Computed values

We ran r2SCAN on Sr2Au4Zn3Al (P-4m2) and found that its ε″ (interband, 3 eV) is 6.5 and its ε″ (interband, 5 eV) is 4.8.